Calculated properties

Compound; Space group; Functional; Remark; Result
BaAu₂SiSe₄; I222; r²SCAN+rVV10; -; cell volume per atom 27.0 Å3/atom
ZnSe₂O₅; Pbcn; DFT-r2SCAN; -; "mean net atomic charge of Zn from Bader analysis 1.45 e; mean net atomic charge of Se from Bader analysis 2.10 e; mean net atomic charge of O from Bader analysis -1.13 e"
C₂H₃ClOS; Pnma; r²SCAN+rVV10; -; "O-site Vzz -12.2 ×10²¹ V/m²; oxygen electric field gradient (EFG) asymmetry parameter 0.02; O quadrupolar coupling constant CQ (absolute value) 7.57 MHz; highest nuclear quadrupole resonance frequency of oxygen 2.27 MHz; S-site Vzz 19.7 ×10²¹ V/m²; sulfur electric field gradient (EFG) asymmetry parameter 0.94"
TiRhIrCu; Pmmm; DFT-r2SCAN; -; DOS at EF 0.81 per eV per atom
Heusler Ni₂TiGa; -; DFT-r2SCAN; -; "Ni 3d electron count per atom (filled states) 8.8; occupied Ni 3d band center relative to the Fermi level -2.35 eV; Ti 3d electron count per atom (filled states) 2.9; occupied Ti 3d band center relative to the Fermi level -2.60 eV; Ga 4s electron count per atom (filled states) 1.2; occupied Ga 4s band center relative to the Fermi level -7.81 eV"
Pu₂Pt₃Si₅; Ibam; DFT-r2SCAN; -; net spin moment 0.00 Bohr magnetons per atom
IrAuSn₂; P-3m1; DFT-r2SCAN; -; "volume-normalised absorption cross-section of a small spherical particle in water over 400–700 nm 17 μm²/μm³; volume-normalised absorption cross-section of a small spherical particle in water over 700–1350 nm 6.1 μm²/μm³"
MgZrRh₂; P4/mmm; DFT-r2SCAN; -; "volume-normalised absorption cross-section of a small spherical particle in water over 400–700 nm 14 μm²/μm³; volume-normalised absorption cross-section of a small spherical particle in water over 700–1350 nm 4.0 μm²/μm³"
SrFeN₃; Cmcm; DFT-r2SCAN; -; "electron DOS mass mde 1.8 m0; Nc at 300 K 5.9e+19 per cm³; spacing of the two lowest conduction bands in the spin channel of the CBM 0.53 eV; effective hole mass 2.0 m0; hole density-of-states effective mass 3.4 m0; Nv at 300 K 1.5e+20 per cm³"
Ca₄CdO₅; C2/m; DFT-r2SCAN; -; "hole eff. mass (b direction) 3.0 m0; valence-band hole effective mass at an angle of 2° to c 3.1 m0; effective mass of holes at 2° to the bc-plane normal 3.7 m0"
YCu₆O₈Cl; Fm-3m; DFT-HSE06; -; theoretical energy gap for one spin direction 2.46 eV
Ti2CuZn5; I4/mmm; DFT-r2SCAN; metallic, and in good metals electrons carry most of the heat; "ratio of bulk modulus to shear modulus 1.95; compressional wave velocity 5.25 km/s; transverse wave speed cT 2.90 km/s; average acoustic velocity 3.23 km/s; Debye temperature 397 K; κL,min 1.0 W/m-K"
KSn₂MoF₈; P-1; r²SCAN+U; -; "mean net atomic charge of K from Bader analysis 0.91 e; mean net atomic charge of Sn from Bader analysis 1.60 e; mean net atomic charge of Mo from Bader analysis 2.18 e; mean net atomic charge of F from Bader analysis -0.79 e"
Sr2PtO4; I41/acd; DFT-r2SCAN; -; "Pt 5d electron count per atom (filled states) 7.6; Pt 5d-band center vs. VBM (occupied states) -3.96 eV; O 2p electron count per atom (filled states) 5.1; O 2p-band center vs. VBM (occupied states) -3.00 eV"
LaRh2P2; P4/nmm; DFT-r2SCAN; -; "C11 251 GPa; C12 108 GPa; C13 122 GPa; C33 249 GPa; C44 87.2 GPa; C66 60.5 GPa"
Nb₆C₂N; P-3m1; DFT-r2SCAN; -; "ε1 at 633 nm 4.1; dielectric loss factor ε″ at 633 nm wavelength 25"